First-principles data

Calculations on a Ga atom (bonded to 4 O; 3.20 Å from the defect) at an O vacancy holding one H (charge +1; as H on metal; the missing O was bonded to 3 In; nearest metals In at 2.0 Å, In at 2.1 Å, In at 2.3 Å, Zn at 3.1 Å and In at 3.1 Å) in InGaZnO$_4$ in the amorphous phase with r²SCAN (remark: not checked against measurements; a learned potential made the glass; without the cell's charged background, about 0.2 eV higher per unit of positive charge; with the core hole its sign may differ) yield an initial-state gallium 1s core-electron binding energy minus its mean value in the film without defects of -0.04 eV and an initial-state Ga 1s core-level binding energy shift relative to the same atom in the defect-free structure of -0.08 eV.
With r²SCAN, we obtain for a Ga atom (bonded to 5 O; 3.06 Å from the defect) at interstitial H (charge +1; as a hydroxyl; nearest metals Ga at 2.3 Å, Ga at 2.4 Å, Ga at 2.5 Å, Ga at 2.7 Å and Ga at 3.1 Å) in Ga$_2$O$_3$ in the amorphous phase (remark: not checked against measurements; a learned potential made the glass; without the cell's charged background, about 0.2 eV higher per unit of positive charge; with the core hole its sign may differ) an initial-state gallium 1s core-electron binding energy minus its mean value in the film without defects of 0.21 eV and an initial-state Ga 1s core-level binding energy shift relative to the same atom in the defect-free structure of 0.22 eV.